Simulation summary

Formula	Space group	Method	V/N [Å^3/atom]
rock-salt MgSe	Fm-3m	GGA-PBEsol	20.2